Calculated properties

crystal, symmetry, case, theory, remark, result
zinc-blende SiGe, -, "interstitial C (C_i), an ordered alloy, charge +1, C2v symmetry, local vibrational mode: the highest of 4", DFT (r2SCAN), -, harmonic vibrational frequency shift on substituting ¹³C for the defect's ¹²C -28.3 cm⁻¹
"H-covered silicon (001) surface with 2×1 periodicity, apart from the reaction site, containing one Ga atom in the nearest like top-layer site not bonded to the reaction site", -, "reaction SiH2Cl2(g) → SiH2Cl* + Cl* (dissociative adsorption) at the two atoms of one dimer (bare Si and bare Si), Ga left uncapped by H, simulation cell 2.36 nm² in area", r2SCAN+rVV10, this method missed its lab check on barriers, "surface reaction barrier from the adsorbed reactant, E_act 0.13 eV; ETS relative to separated reactants -0.38 eV; backward reaction barrier 2.06 eV; overall energy barrier (largest rise from any state to a later one) 0.13 eV"
interstitial Cl in amorphous In-Ga-Zn oxide (In:Ga:Zn = 1:2:1), -, "at a site where it rests at charge -1 as a chloride ion, with Cl bonded to Ga at 2.32 Å, Zn at 2.70 Å, Zn at 2.79 Å, Fermi level at the conduction band minimum, against ½Cl2", DD-PBE0, a learned potential made the glass; not checked against measurements; one site in one model, E^f (q = -1) -1.10 eV
zinc-blende InP, F-43m, "O on P's site next to P on In's site, in its lowest form at each charge", hybrid DFT (HSE06), an unsure charge correction, "d(ET − EV)/dp, +3/+1 level -95 meV/GPa; pressure coefficient of the (+3/+1) transition level relative to the conduction band, as depth below the CBM 184 meV/GPa"